Within r2SCAN molecular dynamics, the recoil ejection of SiH from the surface of Si(111), with one H on each top Si atom (kick 50° from the outward normal at a random open azimuth to the group SiH as a whole, which has 3 Si-Si bonds to the surface and whose Si lies 1.50 Å below the highest atom, 1.15 nm² cell at 0 K, one trajectory after a recoil of 10.3 eV) is found to have a restoring force on SiH at 117.46 fs of 1.06 eV/Å, a restoring force on SiH at 156.97 fs of 0.12 eV/Å and a restoring force on SiH at 212.06 fs of 0.14 eV/Å.